transition-state theory on PBEsol with r2SCAN+rVV10's prefactor predicts that a single Ga adatom on Au(111) (remark: the same calculation in r2SCAN+rVV10 missed its lab check on barriers; the prefactor is assumed, and may be tenfold off) has a Γ_ex per path for adatom exchange with a surface atom at 25 °C of 2600 s⁻¹, a Γ_ex per path for adatom exchange with a surface atom at 100 °C of 150000 s⁻¹, a Γ_ex per path for adatom exchange with a surface atom at 250 °C of 1.6e+07 s⁻¹ and a Γ_ex per path for adatom exchange with a surface atom at 400 °C of 2.1e+08 s⁻¹.

HSE06 on r2SCAN+rVV10 geometries predicts that an α-In2Se3-type monolayer of AlGaSe3 (Se-Al-Se-Ga-Se from the bottom) (the polar form is the one with its fourfold metal below, in a form with sixfold metals and the middle anion centred (AbCaB), on the polar form's lattice) (remark: not checked against measurements) has an energy difference ΔE with respect to the polar phase of 235.38 meV per 5-atom cell.

r2SCAN on r2SCAN+rVV10 geometries gives a C atom (in C2H5Zn; bonded to 3 H and C) of reacted ZnEt2 (split into C2H5Zn (on O) and C2H5 (on Zn)) on hydroxylated wurtzite ZnO(0001) (5.6 bridging OH/nm²) (coverage = 0.92/nm2) (remark: the slab has an unscreened polarization field; other products may be lower) a ground-state partial charge on C from Bader analysis of 0.02 e, an atoms-in-molecules (AIM) charge on C with the core vacancy present and its charge counted of -1.08 e and a Bader electrons gained by the adsorbate upon core-hole creation (overestimates the charge transfer) of 0.16.

HSE06 hybrid DFT gives the Be(C) defect in 4H-SiC [P63mc, No. 186] (4H polytype, charge +1, spin 3/2, on the quasi-cubic site of C, about C3v symmetry, nucleus: C with 4 Si at 1.87 to 1.89 Å, 3.12 Å from the atom with the most spin, mean of 6 alike) (remark: this charge is never the stable one) a ¹³C Fermi contact term a of 5.69 MHz, an axial component b of the carbon-13 hyperfine tensor (A∥ = a + 2b) of 2.41 MHz, a spin density integrated over the atom's Voronoi cell of 0.067 electrons, a s contribution to the site's PAW-sphere spin magnetisation of 0.004 electrons and a p-orbital spin population in the atom's PAW sphere of 0.038 electrons.